Computed values

YHfNbO6 (space group Pc, No. 7) / DFT-r2SCAN / volume per atom: 11.9 A^3/atom
BaCdSi2O6 (space group C2/c, No. 15) / DFT-r2SCAN / mass per unit volume: 4.98 g/cm^3 / cohesive energy (E_coh): 5.73 eV/atom
Ta3VMo2Os2 (space group R3m, No. 160) / DFT-r2SCAN / mass per unit volume: 15.44 g/cm^3 / formation energy with respect to competing phases: 34 meV/atom / cohesive energy (E_coh): 7.40 eV/atom / DOS at the Fermi level: 0.27 per eV per atom
Ni5CuGaGe (space group Pmm2, No. 25) / DFT-r2SCAN / volume per atom: 11.2 A^3/atom
Ba2ThTe4 (space group Cmmm, No. 65) / r2SCAN+rVV10 / formation energy from the elements: -1.76 eV/atom
CaPt(CN)2 (space group Immm) / DFT-r2SCAN / volume per atom: 17.0 A^3/atom
LaYI3Cl3 (space group P-6, No. 174) / r2SCANh / volume per atom: 31.0 A^3/atom
Ca3Ti2O7 (space group I4/mmm, No. 139) / DFT-HSE06 / net spin moment: 0.00 Bohr magnetons per atom
AuGeP (space group R3m) / r2SCAN+rVV10 / mass per unit volume: 7.76 g/cm^3 / cohesive energy (E_coh): 3.90 eV/atom
L12 Co3Pt / DFT-r2SCAN / saturation magnetisation μ_0M_s: 1.53 T / E(lowest non-FM order) − E(FM): 165 meV per magnetic atom [experiment: Co3Pt (hexagonal, P63/mmc): saturation magnetisation 1.382 T]
PbFeF5 (space group C2/c, No. 15) / r2SCAN+U / net spin moment: 0.00 Bohr magnetons per atom
Cs2AgBiF11 (space group P1) / r2SCAN+rVV10 / formation energy from the elements: -2.06 eV/atom
LiOsWO6 (space group Pbcn, No. 60) / r2SCAN+rVV10 / largest atom-resolved magnetic moment: 1.06 Bohr magnetons / saturation magnetisation μ_0M_s: 0.00 T / E(lowest non-FM order) − E(FM): -253 meV per magnetic atom
ZnCr2O2Cl4 (space group Cm, No. 8) / r2SCAN+rVV10 / volume per atom: 19.2 A^3/atom
Na2MgSe2 (space group Pbcn, No. 60) / DFT-r2SCAN / mass per unit volume: 2.93 g/cm^3 / formation energy with respect to competing phases: 18 meV/atom / cohesive energy (E_coh): 3.13 eV/atom
KCr(C2O4)2·2H2O (space group C2/m, No. 12) / r2SCAN+U / formation energy from the elements: -1.46 eV/atom